Simulation summary

| crystal | functional | calculated E$_g$ [eV] | expt. |
|---|---|---|---|
| AlN (aluminium nitride) | TPSSh | 5.07 | band gap 6.2 eV (wurtzite, 300 K, direct) |